Simulation summary

| crystal | symmetry | case | functional | remark | result |
|---|---|---|---|---|---|
| pyroxene-type GaBiO3 | - | +2.4% uniaxial strain parallel to [001] | DFT-HSE06 | - | calculated bandgap energy 3.2 eV |
| Sc4AsSe3 | Cmmm | - | PET-OMat-S (machine-learned potential) | - | isotropic shear modulus μ (Hill approximation) 40.34 GPa; Young's modulus (Voigt–Reuss–Hill average) 103.1 GPa; Poisson's ratio (Voigt–Reuss–Hill average) 0.277; longitudinal acoustic velocity (polycrystalline average) 5.153 km s⁻¹; shear sound speed (polycrystalline) 2.860 km s⁻¹; Debye temperature derived from elastic moduli 345.5 K |
| MgBeCd4Se2Te4 | C2 | - | DFT-r2SCAN | - | calculated minimum direct band gap 1.425 eV |
| In7N3Sb4 | R3, rhombohedral | - | PET-OMat-S (machine-learned potential) | - | atomic volume 25 Å³ per atom |
| La2AlPtGe2 | Pc | - | optB86b-vdW | - | average DOS within approximately ±0.4 eV of the Fermi level 0.612 states/eV per atom |
| Zn4SSe3 | P3m1 | - | r2SCAN+D3(BJ) | - | atomic volume 22 Å³ per atom |
| Ni4HfMg | F-43m, cubic | - | MACE-MPA-0 (machine-learned potential) | - | bulk modulus K 165 GPa |
| In3AgIrTi3 | P-6, hexagonal | - | r2SCAN+SOC | doubtful: the average over energy may be far from the value at the Fermi level itself, and can even change the other way | average DOS within approximately ±0.2 eV of the Fermi level 0.724 states/eV per atom |
| Ca5Ag | P4/mmm | - | DFT-HSE06 | - | average DOS within approximately ±0.4 eV of the Fermi level 0.795 states/eV per atom |
| SnZnZr4 | I422, tetragonal | - | DFT (LDA) | - | average DOS within approximately ±0.2 eV of the Fermi level 1.118 states/eV per atom |
| In5AgS4Se4 | P-42m, tetragonal | - | PET-OMat-S (machine-learned potential) | - | isotropic shear modulus μ (Hill approximation) 13.46 GPa; Young's modulus (Voigt–Reuss–Hill average) 34.42 GPa; stiffness matrix element C11 38.94 GPa; stiffness matrix element C12 24.47 GPa; stiffness matrix element C13 18.35 GPa; stiffness matrix element C33 34.58 GPa |
| HfZrTiN3 | P-6m2 | - | r2SCAN+SOC | - | atomic volume 11 Å³ per atom |